Calculated properties

With PET-OMat-S (machine-learned potential), we obtain for the (110) facet of ZrAuGa in F-43m, cubic (4.4 Å thick layer) a surface energy per unit area of 1.5 J m⁻².
With DFT (r2SCAN), we obtain for the (11-20) facet of MgBeZn2Te4 in P3m1, trigonal (8.5 Å thick layer) a surface energy per unit area of 0.3 J m⁻².
With DFT-PBEsol, we obtain for the (010) facet of Sc3GaN4 in C2/m, monoclinic (6.2 Å thick layer) a surface energy per unit area of 2.4 J m⁻².
With PET-OMAD-S (machine-learned potential), we obtain for the (11-20) facet of TiNbMo in P3m1, trigonal (8.9 Å thick layer) a surface energy per unit area of 2.3 J m⁻².
Calculations on the (001) facet of Zr2Ti4MoN7 in C2/m, monoclinic (13.5 Å thick layer) with AM05 (remark: doubtful: it includes the strain energy of another functional's geometry) yield a surface energy per unit area of 2.1 J m⁻².
With CHGNet 0.3.0 (machine-learned potential), we obtain for the (001) facet of NaMoF6 in Fm-3m, cubic (8.3 Å thick layer) a surface energy per unit area of 0.1 J m⁻².
With vdW-DF-C09, we obtain for the (100) surface of Hf2PdCu2 in P4/mbm (6.8 Å film) (remark: doubtful: it includes the strain energy of another functional's geometry) a surface energy per unit area of 2.4 J m⁻².
With LAK, we obtain for the (11-20) surface of CdAl4As4Se in R3m (8.1 Å film) (remark: doubtful: it includes the strain energy of another functional's geometry) a surface energy per unit area of 0.7 J m⁻².